First-principles data

Crystal	Space group	Case	Theory	Remark	Result	experiment
Pt4Cu2InGa	I4/mmm	-	r²SCAN	-	reflectance at 589 nm 57.17 %; refractive index at 589 nm 2.870; extinction coefficient at 589 nm 3.439; extinction coefficient at 193 nm 1.888	-
orthorhombic perovskite ZnGeO3	-	-	HSE06+BSE	-	reflectance at 589 nm 12.32 %; refractive index at 589 nm 2.082	-
Cd3SeTe2	I4/mmm	-	GGA-PBEsol	-	reflectance at 589 nm 40.92 %; refractive index at 589 nm 4.370; extinction coefficient at 589 nm 0.865; refractive index at 193 nm 1.323; extinction coefficient at 193 nm 1.463	-
TiMn4Al	F-43m	-4.5% biaxial (111) strain at constant perpendicular cell length	r²SCAN	-	reflectance at 589 nm 69.09 %; refractive index at 589 nm 3.680; extinction coefficient at 589 nm 5.071; refractive index at 193 nm 1.122; extinction coefficient at 193 nm 2.737	-
LiRuPb2O6	I4/m	-	GGA-PBEsol	-	reflectance at 589 nm 44.82 %; refractive index at 589 nm 1.839; extinction coefficient at 589 nm 2.296; refractive index at 193 nm 2.360; extinction coefficient at 193 nm 1.768	-
D022 VAl3	-	-	r2SCAN+rVV10	-	reflectance at 589 nm 53.59 %; refractive index at 589 nm 5.287; extinction coefficient at 589 nm 2.457; refractive index at 193 nm 1.102; extinction coefficient at 193 nm 3.290	-
Rb2In2PbSn	P4mm	-	LDA	doubtful	reflectance at 589 nm 45.07 %; extinction coefficient at 589 nm 2.250	-
Hf3GeO	Cmcm	-	r²SCAN	-	reflectance at 589 nm 49.62 %; refractive index at 589 nm 3.151; refractive index at 193 nm 1.866	-
Hf2Co2Zn	Immm	-	SOGGA	-	reflectance at 589 nm 58.41 %; refractive index at 589 nm 3.409; extinction coefficient at 589 nm 3.654; refractive index at 193 nm 1.434; extinction coefficient at 193 nm 2.271	-
BeZrIrAl	P-43m	-	r²SCAN	-	reflectance at 589 nm 43.88 %; refractive index at 589 nm 4.064; extinction coefficient at 589 nm 1.823; refractive index at 193 nm 2.000; extinction coefficient at 193 nm 2.717	-
Pt4Ag3Sn	I4/mmm	+2.4% biaxial strain in the (110) plane	r2SCAN+rVV10	-	reflectance at 589 nm 58.66 %; refractive index at 589 nm 2.589; extinction coefficient at 589 nm 3.489; refractive index at 193 nm 1.469; extinction coefficient at 193 nm 1.675	-
V4GaPb	P4/mmm	-	GGA-PBEsol	-	reflectance at 589 nm 50.90 %; refractive index at 589 nm 4.109; refractive index at 193 nm 1.463; extinction coefficient at 193 nm 2.495	-
Y2Zn17	R-3m	+2.4% biaxial strain parallel to (0001)	LDA	-	reflectance at 589 nm 70.17 %; refractive index at 589 nm 3.646; refractive index at 193 nm 0.355; extinction coefficient at 193 nm 1.993	-
Zr2TiPd2Ni2As4	Pm	-1.5% biaxial strain in the (001) plane	GGA-PBEsol	-	reflectance at 589 nm 53.45 %; refractive index at 589 nm 3.410; extinction coefficient at 589 nm 3.139; refractive index at 193 nm 1.878; extinction coefficient at 193 nm 2.176	-
TaMoN	P4/nmm	+1% axial strain in the [001] direction	GGA-PBEsol	-	reflectance at 589 nm 46.67 %; refractive index at 589 nm 3.465; extinction coefficient at 589 nm 2.460; refractive index at 193 nm 1.433; extinction coefficient at 193 nm 2.318	-
ZrIr3B	Pm-3m	using the SmIr3B cell parameters	r²SCAN	-	reflectance at 589 nm 41.70 %; refractive index at 589 nm 4.363; extinction coefficient at 589 nm 1.084; refractive index at 193 nm 1.611; extinction coefficient at 193 nm 1.919	-
A7 P	R-3m	-3% biaxial strain parallel to (0001)	MS-B86bl	-	reflectance at 589 nm 58.12 %; refractive index at 589 nm 4.825; extinction coefficient at 589 nm 3.486; refractive index at 193 nm 1.409; extinction coefficient at 193 nm 3.313	unstrained P (cubic): refractive index = 2.12 (at 589 nm)
Mo4SiC2P	P-6m2	-	GGA-PBEsol	-	reflectance at 589 nm 65.94 %; refractive index at 589 nm 2.462; refractive index at 193 nm 2.197; extinction coefficient at 193 nm 2.702	-
Ti6Al2O	P-3m1	pressure: 3 GPa	LAK	-	reflectance at 589 nm 54.02 %; refractive index at 589 nm 3.130; extinction coefficient at 589 nm 3.190; refractive index at 193 nm 1.486; extinction coefficient at 193 nm 1.695	-
SnTiH6	Fm-3m	-	GGA-PBEsol	-	reflectance at 589 nm 9.143 %; refractive index at 589 nm 1.700; extinction coefficient at 589 nm 0.441; refractive index at 193 nm 0.905; extinction coefficient at 193 nm 1.656	-
PdPt2AgO6	Cmmm	+2.4% biaxial strain in the (001) plane	SCAN	-	reflectance at 589 nm 37.87 %; refractive index at 589 nm 3.676; extinction coefficient at 589 nm 1.342; refractive index at 193 nm 1.634; extinction coefficient at 193 nm 1.449	-
Cr3Si-type Mo3Si	-	-	revTPSS	-	reflectance at 589 nm 58.87 %; refractive index at 589 nm 4.446; extinction coefficient at 589 nm 3.686; refractive index at 193 nm 1.775; extinction coefficient at 193 nm 2.845	-
Ga3AlNP3	R3m	-	r²SCAN	-	reflectance at 589 nm 26.94 %; refractive index at 589 nm 3.146; extinction coefficient at 589 nm 0.190; refractive index at 193 nm 1.923; extinction coefficient at 193 nm 2.622	-
Au3Al	Immm	-	GGA-PBEsol	-	reflectance at 589 nm 68.63 %; refractive index at 589 nm 2.063; extinction coefficient at 589 nm 4.114; extinction coefficient at 193 nm 1.728	-